DFT results

orthorhombic Zr6ON2 (Pnnm) by r²SCAN -> distance between the nearest zirconium and nitrogen atoms 2.25 Å, distance between the nearest zirconium and oxygen atoms 2.27 Å
monoclinic Na2H4TeO6 (sodium tellurate dihydrate) (C2/c) by r2SCAN+rVV10 -> distance between the nearest hydrogen and oxygen atoms 0.99 Å, distance between the nearest tellurium and oxygen atoms 1.87 Å, distance between the nearest sodium and oxygen atoms 2.37 Å
trigonal VCa2O3 (P-3m1) by r2SCAN+U -> distance between the nearest vanadium and oxygen atoms 2.22 Å, distance between the nearest calcium and oxygen atoms 2.35 Å
orthorhombic La2CaO4 (Pnma) by r²SCAN -> distance between the nearest lanthanum and oxygen atoms 2.28 Å, distance between the nearest calcium and oxygen atoms 2.29 Å
cubic Mn7CaO12 (Im-3) by r2SCAN+U -> distance between the nearest manganese and oxygen atoms 1.93 Å, distance between the nearest calcium and oxygen atoms 2.64 Å
ferroelectric orthorhombic hafnia by r²SCAN -> distance between the nearest hafnium and oxygen atoms 2.03 Å
YBiSe3 (R3m) by r2SCAN+rVV10 -> distance between the nearest yttrium and selenium atoms 2.76 Å, distance between the nearest bismuth and selenium atoms 2.83 Å
triclinic In2SiSeS2 (P-1) by r2SCAN+rVV10 -> distance between the nearest silicon and sulfur atoms 2.09 Å, distance between the nearest silicon and selenium atoms 2.23 Å, distance between the nearest indium and sulfur atoms 2.83 Å
orthorhombic Ge2ON2 (Cmc21) by r²SCAN -> distance between the nearest germanium and oxygen atoms 1.76 Å, distance between the nearest germanium and nitrogen atoms 1.82 Å
rhombohedral IrO3 (iridium trioxide) (R-3c) by r²SCAN -> distance between the nearest iridium and oxygen atoms 1.90 Å
orthorhombic Ti4Sr4O11 (Amm2) by r²SCAN -> distance between the nearest titanium and oxygen atoms 1.88 Å, distance between the nearest strontium and oxygen atoms 2.65 Å
orthorhombic IrPTe (Pbca) by r²SCAN -> distance between the nearest iridium and phosphorus atoms 2.37 Å, distance between the nearest phosphorus and tellurium atoms 2.54 Å